Computed values

TaMo3S4Se2Te2 in #156 was studied in rVV10, where its K_0 equals 51 GPa.
Sc3CoAl3Ge2 in #189 was studied in r2SCAN+rVV10, where its formation energy from the elements equals -0.79 eV atom⁻¹.
CdYAl4 in #71 was studied in SevenNet-l3i5 (machine-learned potential), where its K_0 equals 60 GPa.
PbTiO3 in #221 (at the lattice parameters of PbWO3) was studied in DFT (r2SCAN) (remark: without LO-TO splitting), where its highest-frequency Γ mode without LO–TO splitting equals 445 cm⁻¹. In the lab, unstrained PbTiO3 (tetragonal, P4mm) shows a highest zone-centre phonon of 794 cm⁻¹ (single crystal, A1(LO3) mode, Raman).
Within DFT (r2SCAN), Be3Cd5S8 in #160 is found to have a wavenumber of the lowest-lying optical phonon at the Brillouin zone centre (negative if imaginary) of 21.64 cm⁻¹, a κ_l,avg (300 K) of 2.440 W/m·K, a basal-plane (⊥ c) lattice thermal conductivity at T = 300 K of 2.408 W/m·K and an isotropic average of the lattice thermal conductivity tensor at 300 K in the absence of isotopic disorder of 2.475 W/m·K.
Be3ZnSeTe3 in #6 was studied in hybrid DFT (HSE06), where its wavenumber of the lowest-lying optical phonon at the Brillouin zone centre (negative if imaginary) equals 58.14 cm⁻¹.
VRu5 in #65 was studied in MACE-MPA-0 (machine-learned potential), where its VRH shear modulus G equals 143.7 GPa, its VRH-averaged elastic modulus E equals 369.0 GPa, its ν_VRH equals 0.284, its longitudinal acoustic velocity (polycrystalline average) equals 6.569 km/s, its isotropic aggregate V_S equals 3.606 km/s and its Θ_D (elastic) equals 497.3 K.
Cs2ThBr5I in #107 ([100] axis strained uniaxially by -0.8%) was studied in PBE0, where its theoretical direct gap E_g,dir equals 5.588 eV, its strain energy E_s equals 0.088 meV per atom and its stress along the uniaxial loading direction (positive for tension) equals -0.078 GPa.